Simulation summary

According to PBEsol, LaYAl₂O₆ (I-42m) has an enthalpy of formation of -3.38 eV per atom.

According to PBE, SrTiO₃ (Amm2) has an enthalpy of formation of -3.16 eV per atom. As measured, SrTiO3 (Pm-3m) has a formation enthalpy of -1672.4 kJ/mol (298 K).

According to MACE-MPA-0 (machine-learned potential), W₃Mo₃Co₇ (R3m) has an enthalpy of formation of -0.03 eV per atom.

At the SevenNet-l3i5+D3(BJ) (machine-learned potential) level, BiScO₃ (Pm-3m) shows an enthalpy of formation of -2.13 eV per atom.

According to r²SCAN, Ba₄Nb₂O₉ (P-3m1) has an enthalpy of formation of -3.17 eV per atom.

According to PBEsol, Fe₅Co₂ (Fmmm) has an enthalpy of formation of 0.01 eV per atom.

At the LDA level, In3P2As (P3m1) shows an enthalpy of formation of -0.21 eV per atom.

According to PBEsol, MnCoPtNi (Pmmm) has an enthalpy of formation of -0.11 eV per atom.